First-principles data

- SiC (P63mc), W on Si's site at the Si core of the basal 90° Shockley partial, 4H polytype, Burgers vector 1/3⟨1-100⟩, line along ⟨11-20⟩, glide plane (0001), core structure: glide set, with the double-period reconstruction, one defect per 12.3 Å of line: HSE06 on r2SCAN geometries (remark: the same calculation in r2SCAN missed its lab check in Si) binding energy to the dislocation (positive if they attract, Fermi level 0.6 eV above the valence band) 0.72 eV, binding energy to the dislocation (positive if they attract, Fermi level 2.91 eV above the valence band) 1.38 eV